hawleyite (CdS) (+2% uniaxial deformation along [111]) was studied in HSE, where its theoretical E_gap equals 1.69 eV. When unstrained CdS (sphalerite, F-43m) is measured, the band gap is 2.42 eV (298 K).

elpasolite Cs2NaScF6 in Fm-3m, #225 was studied in GGA-PBE (remark: doubtful: it includes the strain energy of another functional's geometry), where its E_f equals -3.50 eV/atom.

C2 Nb1 V1 in Imma, #74 was studied in GGA-PBE (remark: doubtful: it includes the strain energy of another functional's geometry), where its relative energy E_rel (reference: R-3m ordering) equals 17.76 meV/atom.

Al3 Sb4 Y1 in Pmm2, #25 was studied in GGA-PBEsol (remark: doubtful: it relaxed to a cell whose proportions differ from the given one's by over 8%), where its density of states within about 0.2 eV of the Fermi energy equals 0.373 states/eV per atom.

Al2 S3 in R-3c, #167 (under biaxial strain of +1.5% in the (0001) plane) was studied in GGA-PBE, where its wavenumber of the lowest-lying optical phonon at the Brillouin zone centre (negative if imaginary) equals 162.2 cm-1 and its ε∞ (isotropic average) equals 7.263.

Li1 O4 W2 in Fd-3m, #227 was studied in DFT-LDA, where its density of states within about 0.4 eV of the Fermi energy equals 0.397 states/eV per atom.

hcp Cu (at a pressure of 4.5 GPa) was studied in GGA-PBEsol, where its density of states within about 0.2 eV of the Fermi energy equals 0.320 states/eV per atom and its average band velocity magnitude at EF equals 9.624 10⁵ m/s.

Within GGA-PBEsol, Nb1 O6 Sr2 Zr1 in P4/mmm, #123 is found to have an atomic volume of 13.5 Å³/atom.

Within PET-OMat-S (machine-learned potential), Ga1 Li1 P2 Sr1 in I-4m2, #119 is found to have a bulk modulus B of 53 GPa.

Ca1 F4 Mn1 in I4/mcm, #140 (under biaxial strain of +1.2% in the (001) plane) was studied in GGA-PBE, where its atomic volume equals 13.7 Å³/atom.

Within GGA-PBEsol, Ba3 O9 Ti2 Zr1 in P-3m1, #164 (+3% shear deformation between [0001] and [1-100]) is found to have an electron effective mass of 0.60 m₀.

Within GGA-PBEsol, Pd1 Pt3 Si4 in Pm, #6 (under biaxial strain of +2.4% in the (100) plane) is found to have a distance from Pd to its farthest first-shell neighbor of 2.962 Å and a strain perpendicular to the (100) plane of -2.127 %.